First-principles data

r2SCAN+rVV10 gives the BAs(110)/SnO<sub>2</sub>(110) interface a work of separation of 1.31 J/m², a shortest distance across of 1.39 Å and an interface dipole of -0.925 eV.
r2SCAN+rVV10 predicts that a GaS/SbI<sub>3</sub> van der Waals heterostructure has a binding energy of 10.5 meV/Å², a spacing of 3.62 Å and an interface dipole of 0.00399 eV.
r2SCAN+rVV10 gives the SrAg<sub>5</sub>(0001)/TiSi(110) interface a work of separation of 1.82 J/m², a shortest distance across of 2.44 Å and a contact potential of 0.00776 eV.
r2SCAN+rVV10 predicts that the SrTl(110)/rhombohedral BaTiO<sub>3</sub>(11-20) interface (remark: this method failed a lab check: work of separation) has a work of separation of 1.69 J/m².